rev-vdW-DF2 predicts that gaseous Tm(C2H12B2N)3(thf) (C2H12B2N has SMILES [BH3-][N+]([BH3-])(C)C) (from the crystal structure (P21/c, Z = 4, primitive cell)) has a lowest harmonic wavenumber of 33 cm-1.